Computed values

K₂CaMgAs₂ (space group #115), substitutional selenium on the arsenic site, 1 in 8
functional: MS0
remark: doubtful: it includes the strain energy of another functional's geometry
energy of substitution: -0.2 eV

Y₈BTe₄S₃ (space group #166), substitutional selenium on the sulfur site, 1 in 6
functional: optPBE-vdW
remark: doubtful: it includes the strain energy of another functional's geometry
energy of substitution: 0.7 eV

Hf₃Rh₂In₃ (space group #189), substitutional iridium on the rhodium site, 1 in 6
functional: DFT-PBEsol
energy of substitution: -0.1 eV

rocksalt ScN, substitutional selenium on the scandium site, 1 in 27
functional: optPBE-vdW
remark: doubtful: it includes the strain energy of another functional's geometry
energy of substitution: 7.7 eV